Computed values

When Zr₂Cu₃Al in Fmmm, No. 69 is calculated with r2SCAN meta-GGA (remark: doubtful), the a-axis length is 5.712 Å, the lattice constant b is 8.755 Å and the cell length c is 15.14 Å.
We ran r2SCAN meta-GGA on HfTi₂GeO₈ in Immm, No. 71 and found that its a-axis length is 6.030 Å, its lattice constant b is 6.477 Å and its cell length c is 6.557 Å.
When TaPt₅ in C2/m, No. 12 is calculated with r2SCAN meta-GGA, the a-axis length is 8.987 Å, the lattice constant b is 3.900 Å, the cell length c is 5.625 Å, the density is 20.62 g/cm^3, the mean nearest-neighbour (NN) spacing is 2.741 Å and the angle between the a and c axes of the conventional cell is 109.2 °.
When Zn replacing Cd in YbCdGe in P31m, No. 157 (substitution level 1/9) is calculated with r2SCAN meta-GGA, the a-axis length is 7.235 Å, the cell length c is 4.369 Å, the ⟨d_NN⟩ (dopant site, 12-fold coordination) is 3.101 Å and the volume change per atom is -1.298 %.
We ran r2SCAN meta-GGA on La6Ge2AsTe3 in P-1 and found that its a-axis length is 4.488 Å, its lattice constant b is 9.102 Å and its cell length c is 10.15 Å.
We ran r2SCAN meta-GGA on Sn replacing In (10-fold site) in BaIr₂In₉ in P6/mmm, No. 191 (substitution level 1/18) and found that its a-axis length is 8.933 Å, its cell length c is 4.354 Å, its ⟨d_NN⟩ (dopant site, 10-fold coordination) is 3.190 Å and its volume change per atom is 0.546 %.
We ran r2SCAN meta-GGA on SrMgGa₄ in P6̄m2, No. 187 and found that its a-axis length is 4.392 Å, its cell length c is 7.593 Å, its density is 5.117 g/cm^3, its mean nearest-neighbour (NN) spacing is 2.735 Å and its smallest interatomic separation is 2.596 Å.
We ran r2SCAN+D3(BJ) on Bi replacing Te in cuprous telluride (Cu₂Te) in C2/m, No. 12 (substitution level 1/8) and found that its a-axis length is 7.827 Å, its lattice constant b is 3.848 Å, its cell length c is 7.447 Å, its ⟨d_NN⟩ (dopant site, 6-fold coordination) is 2.762 Å and its volume change per atom is 0.006 %.
We ran r2SCAN meta-GGA on Ge replacing Al in SrGa₃Al₄ in P4/mmm, No. 123 (substitution level 1/16) and found that its a-axis length is 4.541 Å, its cell length c is 7.868 Å, its ⟨d_NN⟩ (dopant site, 5-fold coordination) is 2.656 Å and its volume change per atom is 0.658 %.
We ran r2SCAN+D3(BJ) on TaMoS3Se in Cm and found that its a-axis length is 5.688 Å, its lattice constant b is 3.283 Å, its cell length c is 12.43 Å, its density is 6.544 g/cm^3, its mean nearest-neighbour (NN) spacing is 2.455 Å and its mean Ta–neighbor distance (6 nearest neighbors) is 2.457 Å.
We ran r2SCAN meta-GGA on Sb substituting for S (2-fold site) in a sheet of Sn2S3 (1 in 18) and found that its a-axis length is 3.746 Å, its lattice constant b is 10.69 Å, its z_max − z_min of the atomic positions is 4.227 Å, its ⟨d_NN⟩ (dopant site, 2-fold coordination) is 2.911 Å and its change in the in-plane area per atom is 1.181 %.
When Cd replacing Pb in lead(IV) oxide (PbO₂) in Pnma, No. 62 (12.5% Cd doping) is calculated with r2SCAN meta-GGA, the a-axis length is 8.084 Å, the lattice constant b is 3.520 Å, the cell length c is 5.602 Å, the ⟨d_NN⟩ (dopant site, 7-fold coordination) is 2.310 Å and the volume change per atom is -0.380 %.
We ran DFT (PBEsol) on Rh replacing Co (site 2 of 3) in Co₃Pd₅Ni₂ in P3m1, No. 156 (11.1% Rh doping) and found that its a-axis length is 2.652 Å, its cell length c is 21.11 Å, its ⟨d_NN⟩ (dopant site, 12-fold coordination) is 2.622 Å and its volume change per atom is 0.855 %.
We ran r2SCAN meta-GGA on Sc substituting for Sr in SrLaCu2As2 in P-3m1 (1 in 4) and found that its a-axis length is 4.160 Å, its cell length c is 8.478 Å, its ⟨d_NN⟩ (dopant site, 12-fold coordination) is 3.173 Å and its volume change per atom is -3.312 %.
When In₄Al₂N₅P in P3m1, No. 156 is calculated with r2SCAN meta-GGA, the a-axis length is 3.517 Å and the cell length c is 17.20 Å.
We ran r2SCAN meta-GGA on ordered Sr₃Ga₄.₅Al₆.₅Zn in C222, No. 21 (two widely spaced dopants) and found that its a-axis length is 6.218 Å, its lattice constant b is 18.58 Å, its cell length c is 11.04 Å and its shortest Zn···Zn pair distance d_min is 4.366 Å.
We ran r2SCAN meta-GGA on Au replacing Rh (site 1 of 3) in Sr₂Rh₄AgSb₃ in P4̄m2, No. 115 (substitution level 1/16) and found that its a-axis length is 4.537 Å, its cell length c is 10.62 Å, its ⟨d_NN⟩ (dopant site, 4-fold coordination) is 2.726 Å and its volume change per atom is 1.466 %.
When Hg replacing Li in ilmenite LN (substitution level 1/8) is calculated with r2SCAN meta-GGA, the a-axis length is 5.268 Å, the cell length c is 14.63 Å, the ⟨d_NN⟩ (dopant site, 6-fold coordination) is 2.449 Å and the volume change per atom is 5.189 %.
We ran r2SCAN meta-GGA on W replacing Li in LiZr₃ in I4/mmm, No. 139 (substitution level 1/8) and found that its a-axis length is 4.374 Å, its cell length c is 8.925 Å, its ⟨d_NN⟩ (dopant site, 12-fold coordination) is 3.065 Å and its volume change per atom is 0.217 %.
We ran DFT (PBEsol) on Y replacing La (13-fold site) in La₃Zn₂ in I4/mmm, No. 139 (substitution level 1/15) and found that its a-axis length is 3.730 Å, its cell length c is 19.12 Å, its ⟨d_NN⟩ (dopant site, 13-fold coordination) is 3.479 Å and its volume change per atom is -0.273 %.
We ran r2SCAN meta-GGA on Cu4ZnAl in C2/m and found that its a-axis length is 8.310 Å, its lattice constant b is 3.491 Å, its cell length c is 5.331 Å, its density is 7.850 g/cm^3, its mean nearest-neighbour (NN) spacing is 2.551 Å and its angle between the a and c axes of the conventional cell is 108.6 °.
When Si replacing Ge in Sr₂Au₄Al₃Ge in P4̄m2, No. 115 (substitution level 1/4) is calculated with r2SCAN meta-GGA, the a-axis length is 4.500 Å, the cell length c is 10.46 Å, the ⟨d_NN⟩ (dopant site, 4-fold coordination) is 2.558 Å and the volume change per atom is -0.531 %.
We ran r2SCAN meta-GGA on P replacing Te in K₂PtTe₂ in C2/m, No. 12 (substitution level 1/14) and found that its a-axis length is 8.872 Å, its lattice constant b is 10.26 Å, its cell length c is 3.966 Å, its ⟨d_NN⟩ (dopant site, 2-fold coordination) is 2.325 Å and its volume change per atom is -1.170 %.
When Mg₂Pd₃Zn₄ in C2/m, No. 12 is calculated with r2SCAN meta-GGA, the a-axis length is 9.047 Å, the lattice constant b is 3.915 Å, the cell length c is 8.206 Å, the density is 7.847 g/cm^3, the mean nearest-neighbour (NN) spacing is 2.626 Å and the angle between the a and c axes of the conventional cell is 113.6 °.